Computed values

Formula  Symmetry  Functional  Remark  Result
La₁₃Zn₂  P-1, #2  r2SCAN  -  Drude plasma energy ħΩ_p 1.61 eV; root-mean-square Fermi velocity 1.70 ×10⁵ m/s; product of resistivity and mean free path 34.9 ×10⁻¹⁶ Ω m²; lowest Drude plasma frequency 1.41 eV; plasma frequency along the direction where it is highest 1.78 eV; figure of merit ρλ along the optimal transport axis 29.3 ×10⁻¹⁶ Ω m²
Sc₈CO₃S₃  R-3m, #166  r2SCAN  -  resistivity–mean free path product along the worst axis 38.8 ×10⁻¹⁶ Ω m²
K₃IrO₅  P3₁21, #152  r2SCAN  -  convex hull distance ΔE_hull 0.0 meV per atom; cohesion energy 3.97 eV atom⁻¹; mass per unit volume 4.16 g/cm3; SOC-corrected formation energy -1.329 eV atom⁻¹
Sc₃Pd₂Zn₃  P-62m, #189  r2SCAN  -  enthalpy of formation -0.59 eV atom⁻¹
NiAlSi  F-43m  r2SCAN  -  modulus of elasticity in shear 69.6 GPa; elastic modulus 181 GPa; Poisson's ratio 0.30; mass per unit volume 4.59 g/cm3; incompressibility K 154 GPa; universal anisotropy index A^U 0.13
BaPtGaAl₂  I4mm, #107  r2SCAN  -  CIE 1976 lightness 81; color coordinate a* 2; b* coordinate in CIELAB colour space 5; CIELAB chroma 5
AgTa₂S₄  P3m1, #156  r²SCAN+rVV10  -  spectral width of the indefinite-permittivity range 0.44 eV; interband ε_2 averaged over 800–2500 nm 1.0
RuIr6Zn  P4/mmm  r2SCAN  -  Drude plasma energy ħΩ_p 5.63 eV; root-mean-square Fermi velocity 4.82 ×10⁵ m/s; product of resistivity and mean free path 8.29 ×10⁻¹⁶ Ω m²; lowest Drude plasma frequency 4.35 eV; plasma frequency along the direction where it is highest 6.16 eV; figure of merit ρλ along the optimal transport axis 6.88 ×10⁻¹⁶ Ω m²
SrCaMnTe3  Cmcm  r²SCAN+rVV10  -  band gap pressure coefficient -73.5 meV/GPa; computed V(dE_g/dV) 2.22 eV; computed volume deformation potential of the minimum direct band gap 2.30 eV; d ln M/d ln V 0.07; incompressibility K 30.2 GPa
ZrNi₂B₂  Cmc2₁, #36  r2SCAN  -  interband ε_2 at 0.5 eV 79; interband ε_2 at 0.75 eV 44; interband ε_2 at 1 eV 33; interband ε_2 at 1.25 eV 30; interband ε_2 at 1.5 eV 26; interband ε_2 at 2 eV 22
Rb6Ti2O7  P21/c  r2SCAN  -  V/N 21.2 Å^3/atom
RbInIBr  P4/mmm, #123  r²SCAN+rVV10  -  zz component of the Rb electric-field-gradient tensor in its principal axis system 0.178 ×10²¹ V/m²; EFG asymmetry (Rb) 0.00; Rb quadrupolar coupling magnitude 0.575 MHz; highest nuclear quadrupole resonance frequency of rubidium 0.288 MHz; zz component of the In electric-field-gradient tensor in its principal axis system -4.78 ×10²¹ V/m²; EFG asymmetry (In) 0.00
Ti₂MoSi  P4/mmm, #123  r2SCAN  -  bulk elastic modulus 176 GPa
Hf₆AuGa  Pm-3, #200  r2SCAN  metallic, and in good metals electrons carry most of the heat  K/G 1.79; v_l 3.94 km s⁻¹; sound velocity v_T (shear mode) 2.23 km s⁻¹; mean sound speed 2.48 km s⁻¹; Debye temperature 272 K; theoretical minimum κ_L 0.63 W/(m K)
Mo2Cr4Ge3C3  C2/c  r2SCAN  -  zz component of the Mo electric-field-gradient tensor in its principal axis system -1.97 ×10²¹ V/m²; EFG asymmetry (Mo) 0.39; Mo quadrupolar coupling magnitude 1.05 MHz; highest nuclear quadrupole resonance frequency of molybdenum 0.306 MHz
Bi₂BrF₅  Immm, #71  r2SCAN  -  energy separation between the two highest valence bands 0.05 eV
LaY₂Ag₄Sn₄  Immm, #71  r2SCAN  -  enthalpy of formation -0.58 eV atom⁻¹
LaRh₂SbP  P4/nmm, #129  r2SCAN  -  DOS(E_F) (with SOC) 0.44 per eV per atom
Nb₄ZnB  P4/mcc, #124  r2SCAN  metallic, and in good metals electrons carry most of the heat  K/G 1.87; v_l 6.27 km s⁻¹; sound velocity v_T (shear mode) 3.51 km s⁻¹; mean sound speed 3.90 km s⁻¹; Debye temperature 468 K; theoretical minimum κ_L 1.2 W/(m K)
EuGdSe₂  R-3m, #166  r²SCAN+rVV10  -  unscreened Drude plasma frequency ħω_p 4.05 eV; lowest unscreened intraband plasma energy over electric-field directions 3.35 eV; lowest-energy plasmon 11.94 eV; −ε′/ε″ (633 nm) 0.29; solar absorptance of an opaque sample 58 %; visible transmittance T_vis at a film thickness of 10 nm 76 %
VFeSb  F-43m  r2SCAN  -  Curie temperature 847 K; T_MFA 1950 K; asymptotic Curie temperature -6080 K; spin wave (SW) bandwidth W_SW 634 meV
V₃Fe₄Al  Pmmm, #47  r2SCAN  -  mean Bader atomic volume of vanadium 10.4 Å3; mean Bader atomic volume of iron 15.2 Å3; mean Bader atomic volume of aluminum 7.9 Å3
K₄Sr₂TiP₄  Cc, #9  r²SCAN+rVV10  -  V/N 29.6 Å^3/atom
Rh₅ZnGa₄  P4/mmm, #123  r2SCAN  -  V/N 13.5 Å^3/atom